Simulation summary

formula & symmetry & functional & remark & highest Γ-point phonon frequency [cm⁻¹] \\
\hline
hexagonal osmium(VI) oxide & P6/mmm & MACE-MPA-0 (machine-learned potential) & without LO-TO splitting & 755 \\